First-principles data

formula & symmetry & functional & remark & result \\
\hline
Sr4Re6O19 & Pn-3 & DFT (r2SCAN) & the magnetic order is undecided & largest atomic moment 0.32 μB; magnetisation 0.00 T; size of the spin polarisation at Fermi level 0.00 %; lead of parallel spins over the best other order -4 meV per magnetic atom \\
V11SiO24 & #2 & r2SCAN+U & - & largest atomic moment 0.85 μB; magnetisation 0.37 T; lead of parallel spins over the best other order 1 meV per magnetic atom \\
CuFeSe2 & I-42d & DFT (r2SCAN) & - & largest atomic moment 3.43 μB; magnetisation 0.00 T; lead of parallel spins over the best other order -344 meV per magnetic atom \\
InNb2O4F2 & I41/amd & DFT (r2SCAN) & - & largest atomic moment 0.26 μB; magnetisation 0.08 T; size of the spin polarisation at Fermi level 99 %; lead of parallel spins over the best other order 15 meV per magnetic atom \\